- NbTaLi2O6 (#148), -1.5% biaxial strain in the (0001) plane: DFT (PBE) mean atomic volume 10.6 Å³/atom